According to HSE06, Cu interstitial near the amorphous Al2O3/amorphous InGaZn4O7 interface (1.8 Å into the amorphous Al2O3 from interface 1, bonded to 4 O at charge +3, bonded to 4 O at charge +1) (remark: one site in one model; not converged with the cell's size; this method missed its lab check; includes rebonding) has a vertical level above valence band of amorphous InGaZn4O7 (charge +1 to +2) of 0.00 eV, a relaxation energy after the vertical transition (charge +1 to +2) of 2.20 eV and a mass-weighted displacement ΔQ between the charge states (+2/+1) of 14.9 amu^½ Å.
At the HSE06 level, Si substituting for Hf near the a-HfO2/a-InGaZn4O7 interface (2.5 Å into the amorphous HfO2 from interface 1, at a site bonded to 7 O) (remark: one site in one model; a metastable level; includes a wider rearrangement of the stack; not converged with the cell's size; this method missed its lab check; includes rebonding) shows a vertical level above valence band of amorphous InGaZn4O7 (charge +1 to 0) of 3.11 eV, a relaxation energy after the vertical transition (charge +1 to 0) of 1.75 eV, a vertical level above valence band of amorphous InGaZn4O7 (charge 0 to +1) of 0.32 eV, a relaxation energy after the vertical transition (charge 0 to +1) of 1.04 eV and a mass-weighted displacement ΔQ between the charge states (+1/0) of 13.2 amu^½ Å.